First-principles data

Li5RuO4 [C2/m] | HSE06 hybrid DFT | calculated E_gap: 2.73 eV
MnPd₂ [Cmcm], in the MnFe₂ lattice | HSE06 hybrid DFT | magnetic moment per atom: 1.46 μB per atom